First-principles data

Q: What does r2SCAN meta-GGA give for tetragonal Sr<sub>2</sub>NiTaO<sub>6</sub> in I4/m (face: (0 0 1))?
A: The mean surface energy of the equilibrium morphology is 1.22 J/m², the percentage area of the main crystallographic form in the equilibrium habit is 30 %, the equilibrium crystal shape (ECS) flatness is 1.02, the particle elongation (Gibbs–Wulff construction) is 1, the sphericity Ψ of the equilibrium particle shape is 0.96 and the E<sub>form</sub> (5 nm NP) is -2.636 eV/atom.

Task: estimate the r²SCAN+rVV10 result for orthorhombic CuCdAlTe<sub>3</sub> in C222<sub>1</sub>.
Answer: mean surface energy of the equilibrium morphology 0.48 J/m², percentage area of the main crystallographic form in the equilibrium habit 31 %, equilibrium crystal shape (ECS) flatness 1.07, particle elongation (Gibbs–Wulff construction) 1, sphericity Ψ of the equilibrium particle shape 0.94 and E<sub>form</sub> (5 nm NP) -0.311 eV/atom

Q: What does r2SCAN meta-GGA give for trigonal Sc<sub>2</sub>Mg<sub>2</sub>C in P-3m1?
A: The mean surface energy of the equilibrium morphology is 0.97 J/m², the percentage area of the main crystallographic form in the equilibrium habit is 32 %, the equilibrium crystal shape (ECS) flatness is 1.2, the particle elongation (Gibbs–Wulff construction) is 1, the sphericity Ψ of the equilibrium particle shape is 0.90 and the E<sub>form</sub> (5 nm NP) is -0.195 eV/atom.

Task: estimate the r2SCAN meta-GGA result for tetragonal MnFeCo<sub>2</sub> in P4/mmm (face: (0 0 1)).
Answer: mean surface energy of the equilibrium morphology 2.67 J/m², equilibrium crystal shape (ECS) flatness 1, particle elongation (Gibbs–Wulff construction) 1.02, sphericity Ψ of the equilibrium particle shape 0.98, E<sub>form</sub> (5 nm NP) 0.032 eV/atom and {001} Wulff area fraction 5 %

Task: estimate the r2SCAN meta-GGA result for rhombohedral Y<sub>2</sub>Zr<sub>2</sub>N<sub>3</sub> in R-3m.
Answer: mean surface energy of the equilibrium morphology 1.224 J/m², percentage area of the main crystallographic form in the equilibrium habit 97 %, equilibrium crystal shape (ECS) flatness 1, particle elongation (Gibbs–Wulff construction) 1.12, sphericity Ψ of the equilibrium particle shape 0.81 and E<sub>form</sub> (5 nm NP) -1.490 eV/atom

Q: What does r2SCAN meta-GGA give for IrGe in Pnma?
A: The mean surface energy of the equilibrium morphology is 1.617 J/m², the percentage area of the main crystallographic form in the equilibrium habit is 36 %, the equilibrium crystal shape (ECS) flatness is 1.12, the particle elongation (Gibbs–Wulff construction) is 1.13, the sphericity Ψ of the equilibrium particle shape is 0.93 and the E<sub>form</sub> (5 nm NP) is -0.132 eV/atom.

Q: What does r2SCAN meta-GGA give for NbMoB in Cmcm (face: (0 1 0))?
A: The mean surface energy of the equilibrium morphology is 2.84 J/m², the percentage area of the main crystallographic form in the equilibrium habit is 38 %, the equilibrium crystal shape (ECS) flatness is 1.02, the particle elongation (Gibbs–Wulff construction) is 1.06, the sphericity Ψ of the equilibrium particle shape is 0.94 and the E<sub>form</sub> (5 nm NP) is -0.127 eV/atom.

Task: estimate the r²SCAN+rVV10 result for Sc5Sb4S in R-3m.
Answer: mean surface energy of the equilibrium morphology 0.72 J/m², equilibrium crystal shape (ECS) flatness 1, particle elongation (Gibbs–Wulff construction) 1.01, sphericity Ψ of the equilibrium particle shape 0.82 and E<sub>form</sub> (5 nm NP) -1.141 eV/atom

Task: estimate the r²SCAN+rVV10 result for monoclinic La<sub>5</sub>Bi<sub>2</sub>Sb<sub>2</sub> in C2/m.
Answer: mean surface energy of the equilibrium morphology 0.654 J/m², equilibrium crystal shape (ECS) flatness 1.01, particle elongation (Gibbs–Wulff construction) 1.01, sphericity Ψ of the equilibrium particle shape 0.83 and E<sub>form</sub> (5 nm NP) -0.929 eV/atom

Task: estimate the r²SCAN+rVV10 result for tetragonal ordered Mg<sub>0.2</sub>Hg<sub>0.8</sub>Te in I-4.
Answer: mean surface energy of the equilibrium morphology 0.28 J/m², percentage area of the main crystallographic form in the equilibrium habit 52 %, equilibrium crystal shape (ECS) flatness 1, particle elongation (Gibbs–Wulff construction) 1.21, sphericity Ψ of the equilibrium particle shape 0.91 and E<sub>form</sub> (5 nm NP) -0.245 eV/atom

Q: What does r2SCAN meta-GGA give for orthorhombic W<sub>2</sub>CoB<sub>2</sub> in Immm?
A: The mean surface energy of the equilibrium morphology is 3.46 J/m², the percentage area of the main crystallographic form in the equilibrium habit is 52.5 %, the equilibrium crystal shape (ECS) flatness is 1.01, the particle elongation (Gibbs–Wulff construction) is 1, the sphericity Ψ of the equilibrium particle shape is 0.95 and the E<sub>form</sub> (5 nm NP) is -0.146 eV/atom.

Q: What does r2SCAN meta-GGA give for Mn2Pd6Cu in Immm?
A: The mean surface energy of the equilibrium morphology is 1.51 J/m², the equilibrium crystal shape (ECS) flatness is 1.02, the particle elongation (Gibbs–Wulff construction) is 1.04, the sphericity Ψ of the equilibrium particle shape is 0.92 and the E<sub>form</sub> (5 nm NP) is -0.132 eV/atom.

Task: estimate the r2SCAN meta-GGA result for cubic Ti<sub>2</sub>NbSn in Fm-3m.
Answer: mean surface energy of the equilibrium morphology 1.86 J/m², equilibrium crystal shape (ECS) flatness 1, particle elongation (Gibbs–Wulff construction) 1, sphericity Ψ of the equilibrium particle shape 0.96 and E<sub>form</sub> (5 nm NP) -0.034 eV/atom

Task: estimate the r²SCAN+rVV10 result for orthorhombic Cu<sub>8</sub>Si in Cmcm.
Answer: mean surface energy of the equilibrium morphology 1.798 J/m², equilibrium crystal shape (ECS) flatness 1.02, particle elongation (Gibbs–Wulff construction) 1.06, sphericity Ψ of the equilibrium particle shape 0.94 and E<sub>form</sub> (5 nm NP) 0.122 eV/atom

Task: estimate the r²SCAN+rVV10 result for trigonal RbInSb in P-3m1.
Answer: mean surface energy of the equilibrium morphology 0.18 J/m², percentage area of the main crystallographic form in the equilibrium habit 51 %, equilibrium crystal shape (ECS) flatness 2.73, particle elongation (Gibbs–Wulff construction) 1 and E<sub>form</sub> (5 nm NP) -0.247 eV/atom

Q: What does r2SCAN meta-GGA give for orthorhombic TiV<sub>3</sub> in Cmmm?
A: The mean surface energy of the equilibrium morphology is 2.161 J/m², the equilibrium crystal shape (ECS) flatness is 1.05, the particle elongation (Gibbs–Wulff construction) is 1.05 and the E<sub>form</sub> (5 nm NP) is 0.311 eV/atom.